DFT results

NbCr4C2N (R-3m); DFT (r2SCAN); density: 6.37 g/cm³; cohesive energy: 5.31 eV/atom; states at Fermi level: 0.355 per eV per atom
Be2GeON2 (C2); DFT (r2SCAN); density: 4.38 g/cm³; energy above competing phases: 69 meV/atom; cohesive energy: 5.42 eV/atom